Calculated properties

Ge3C [P-6m2], (11-20) surface, 3.6 Å film | revPBE (remark: doubtful: it includes the strain energy of another functional's geometry) | surface formation energy 0.11 J m-2
(11-20) wurtzite indium nitride surface [P6_3mc, no. 186], 3.5 Å slab | LDA (remark: doubtful: it includes the strain energy of another functional's geometry) | surface formation energy 1.38 J m-2
SnPtS2Se2 [P3m1, no. 156], Al dopant on a Sn site, site fraction 1/4 | PET-OMat-S+D3(BJ) (machine-learned potential) | substitutional energy -1.09 eV
Mo4ReS10 [Cm, no. 8], free-standing 2D crystal, 1 monolayer | r²SCAN | calculated VBM–CBM gap 0.00 eV